Relaxed structures from a DFT study of a free-standing (-111) film of 6 cation layers cut from monoclinic (P21/c) HfO2; with 2 H2O taken up on each face, doped with 2 Gd for Hf and 1 O vacancy per 44 Å² cell

They can include metastable forms, forms that only their symmetry keeps from distorting, and reference structures, such as a clean host or a free molecule. Many lattices were held, and may come from another functional. Learned potentials proposed many of the starting structures, and made any amorphous part.

A film (2 Gd, 8 H, 22 Hf and 51 O atoms), relaxed in r2SCAN+rVV10:
83
Lattice="6.6928 0 0 3.2212 6.5086 0 0 0 34.9" pbc="T T F"
H 1.624 0.703 7.019
H 5.09 0.134 7.188
H 3.863 1.114 7.225
O 4.874 1.074 7.274
O 2.282 1.144 7.562
H 1.765 3.402 7.782
O 8.517 4.26 8.234
O 5.588 3.549 8.785
O 0.228 0.009 8.959
Hf 3.679 4.428 9.335
Hf 5.423 1.517 9.433
O 3.475 2.394 9.469
Hf 2.127 0.841 9.618
O 7.285 6.414 9.605
Hf 7.083 4.425 9.915
O 7.372 2.257 10.203
O 5.176 5.359 10.498
O 2.36 4.535 10.818
O 5.218 1.8 11.46
O 2.402 1.102 11.846
O 6.892 4.178 12.038
Hf 7.131 1.985 12.358
O 3.473 6.469 12.54
Hf 5.405 5.604 12.634
Hf 8.861 4.915 12.815
O 4.118 4.024 12.909
Hf 3.919 2.001 13.047
O 7.366 6.324 13.356
O 1.935 2.919 13.588
O 5.849 2.107 13.95
O 5.213 6.029 14.636
O 9.104 5.195 14.972
O 3.662 1.781 15.187
Hf 7.143 6.102 15.509
O 6.921 4.071 15.586
Hf 2.169 3.196 15.762
Hf 5.623 2.527 15.952
O 0.914 1.639 16.132
Hf 3.905 6.112 16.162
O 4.106 3.937 16.477
O 5.419 0.512 16.631
O 5.992 6.202 17.204
O 8.511 3.706 17.779
O 5.847 2.779 18.139
O 3.749 6.004 18.239
Gd 3.868 3.803 18.782
Gd 5.536 0.658 18.98
O 3.556 1.644 18.98
Hf 2.205 0.276 19.098
Hf 7.274 3.59 19.339
O 0.836 1.625 19.844
O 5.745 4.913 19.837
O 8.835 4.747 20.16
O 5.386 1.114 21.125
O 2.532 0.462 21.381
O 7.058 3.515 21.56
O 4.137 3.434 21.822
Hf 7.242 1.395 21.991
Hf 5.571 4.984 22.074
Hf 2.278 4.362 22.206
O 3.658 5.893 22.248
Hf 4.04 1.435 22.551
O 7.495 5.733 22.892
O 2.139 2.368 23.077
O 5.884 1.86 23.494
O 5.39 5.099 24.097
O 2.519 4.505 24.396
O 3.799 1.088 24.704
Hf 7.316 5.429 25.013
O 0.982 0.94 25.241
Hf 2.344 2.515 25.285
Hf 5.732 1.855 25.522
O 7.159 3.457 25.498
Hf 4.027 5.431 25.533
O 4.212 3.335 26.003
O 8.826 6.33 26.124
O 5.845 5.681 26.636
H 2.638 0.067 27.04
O 2.232 1.925 27.308
H 7.348 2.045 27.704
O 6.34 2.153 27.699
H 6.202 3.101 27.832
H 2.885 2.336 27.881
